First-principles data

* Ca₆N₃IBr₂ (P-3m1, no. 164): DFT (r2SCAN) shear modulus 39 GPa, Young's modulus 96 GPa
* BaNd₂MnO₅ (I4/mcm, no. 140), temperature: 300: hybrid DFT (HSE06) share of the heat-carrying phonons' scattering that is by four-phonon collisions at 300 K by the Boltzmann equation in HSE06 16.2 %, free path beyond which half of the heat is carried at 300 K by the Boltzmann equation in HSE06 6.8 nm